Simulation summary

lutetium sulfide (Lu2S3) in R-3m; MS1; electron effective mass 0.61 m_e
Ga7P4As3 in R3m; DFT (PBEsol); electron effective mass 0.17 m_e
antimony pentachloride (SbCl5) in P6_3/mmc, at 1.5 GPa; TASK; electron effective mass 0.46 m_e
MgSnPBi in I2_12_12_1; r2SCAN meta-GGA (remark: doubtful: the gap is so narrow that the bands may be inverted); electron effective mass 0.05 m_e
InAsS3Se in P1, at the lattice parameters of InPS3Se; DFT (PBEsol); electron effective mass 0.67 m_e
cesium tantalate (CsTaO3) in Pm-3m; r2SCAN meta-GGA; electron effective mass 0.43 m_e
silicon (Si) in C2/m, +2.4% equibiaxial strain in (010); WC; electron effective mass 0.27 m_e [experiment: unstrained Si (phase not stated): electron mass = 0.19 m_e (light electrons (smaller of two masses))]
Al5GaP5As in P1; HSE06 hybrid DFT; electron effective mass 0.31 m_e
ZnN6 in C2, +1.6% equibiaxial strain in (010); r2SCAN meta-GGA (remark: doubtful); electron effective mass 1.31 m_e
davemaoite (calcium metasilicate) in Pm-3m, -0.75% equibiaxial strain in (001); DFT-LDA; electron effective mass 0.40 m_e
CsSbH in C2/m; TASK (remark: doubtful); electron effective mass 1.06 m_e
Ge4SeTe3 in Pm; DFT-LDA (remark: doubtful: the cells may differ in a second way, such as a distortion that only some of them made, so their differences needn't come from the stated change); electron effective mass 0.22 m_e
PbZn3SSe3 in P3m1, at the lattice parameters of PbCd3SSe3; MS0; electron effective mass 0.24 m_e
sodium octafluorotantalate (Na3TaF8) in C2/c, +1% equibiaxial strain in (100); r2SCAN meta-GGA (remark: doubtful); electron effective mass 7.47 m_e
Mg3SnSe2Te2 in R3m; DFT (PBEsol) (remark: doubtful: the gap is so narrow that the bands may be inverted); electron effective mass 0.23 m_e
SO2 in Aea2; rev-vdW-DF2; electron effective mass 2.51 m_e
Fr3YLu2S6 in C2/m, at 2 GPa; DFT (PBEsol) (remark: doubtful); electron effective mass 0.40 m_e
Al5As3Se3 in Pmm2, at 1.5 GPa; mBJ (remark: doubtful); electron effective mass 0.38 m_e
C4H12F4O2Se2Sn2 in P-1, at 2 GPa; SCAN+rVV10; electron effective mass 1.33 m_e
K2CdSnI6 in R3, biaxially strained by +2% in the (0001) plane, cell otherwise fixed; MGGAC; electron effective mass 0.39 m_e
C4H4GaI3N2 in P-1, -3.6% biaxial strain in the (010) plane; r²SCAN+D3(BJ) (remark: doubtful); electron effective mass 3.91 m_e
Ba2In3GaO8 in P3; HSE06 hybrid DFT; electron effective mass 0.35 m_e
CI3F in Pnma, at 1.5 GPa; HSE06+D3(BJ) (remark: doubtful); electron effective mass 1.57 m_e
NaBiHf2O6 in C2/m; r2SCAN meta-GGA; electron effective mass 1.51 m_e